Simulation summary

We ran r2SCAN on YSn (Cmcm) and found that its 4d-projected electron count per Y site in the occupied bands is 2.1, its mean energy of the filled yttrium 4d states measured from the Fermi level is -1.92 eV, its 5s-projected electron count per Sn site in the occupied bands is 1.3, its mean energy of the filled tin 5s states measured from the Fermi level is -7.74 eV, its 5p-projected electron count per Sn site in the occupied bands is 2.9 and its mean energy of the filled tin 5p states measured from the Fermi level is -2.60 eV.
When Hf(P2S6)2 (I41/a) is calculated with r2SCAN, the Pugh ratio (K/G) is 3.01, the longitudinal acoustic velocity is 3.77 km s⁻¹, the speed of sound (transverse waves) is 1.81 km s⁻¹, the average sound velocity is 2.03 km s⁻¹, the Debye characteristic temperature is 211 K and the minimum lattice thermal conductivity is 0.50 W/m·K.
We ran r2SCAN+rVV10 on Rb3K3PbBr8 (R-3m) and found that its ΔE_hull is 18 meV per atom, its cohesive energy is 3.14 eV atom⁻¹, its calculated density is 3.42 g/cm^3 and its ΔH_f (incl. SOC) is -1.771 eV atom⁻¹.
When CoRhPd (Cmcm) is calculated with r2SCAN, the interband ε_2 at 3 eV is 15 and the interband ε_2 at 5 eV is 5.2.
We ran r2SCAN on Ti10CuSb5 (I422) and found that its Ti 3d PDOS at E_F (states/eV/Ti atom) is 0.93, its Cu 3d PDOS at E_F (states/eV/Cu atom) is 0.16, its Sb 5s PDOS at E_F (states/eV/Sb atom) is 0.007 and its Sb 5p PDOS at E_F (states/eV/Sb atom) is 0.064.
When VRh8 (I4/mmm) is calculated with r2SCAN, the mean atomic volume is 13.6 Å^3/atom.
We ran r2SCAN on Ho(CO3)(OH) (P212121) and found that its ΔE_f is -2.36 eV atom⁻¹.
We ran r2SCAN on MoNi3Pt3 (P63/m) and found that its interband ε_2 at 3 eV is 20 and its interband ε_2 at 5 eV is 8.1.
We ran r2SCAN on HfTaC (P3m1) and found that its volume magnetization μ_0M is 0.095 T and its Fermi-level spin polarization is -26 %.
When ZrTi2Nb6 (C2/m) is calculated with r2SCAN, the mean atomic volume is 18.4 Å^3/atom.
When Sr2Sn(OH)8 (P21/c) is calculated with r2SCAN, the elastic stiffness constant C11 is 99.4 GPa, the elastic stiffness constant C12 is 35.0 GPa, the elastic stiffness constant C13 is 34.0 GPa, the elastic stiffness constant C22 is 103 GPa, the elastic stiffness constant C23 is 41.8 GPa and the elastic stiffness constant C33 is 108 GPa.
When La2BiSb4 (P-4m2) is calculated with r2SCAN+rVV10, the worst-axis ρ_0λ is 127 ×10⁻¹⁶ Ω m².
We ran r2SCAN on La2MgAu3Zn4 (P-4m2) and found that its worst-axis ρ_0λ is 18.4 ×10⁻¹⁶ Ω m².
We ran r2SCAN+rVV10 on C6H8AuN3 (C2/m) and found that its ΔE_hull is 231 meV per atom, its cohesive energy is 4.61 eV atom⁻¹, its calculated density is 2.94 g/cm^3 and its ΔH_f (incl. SOC) is 0.013 eV atom⁻¹.
When Pd4Au7 (P-1) is calculated with r2SCAN, the electronic density of states at the Fermi level N(E_F) is 0.29 per eV per atom.
We ran r2SCAN on PbYCuS3 (Pnma) and found that its calculated minimum vertical band gap in the presence of SOC is 1.65 eV.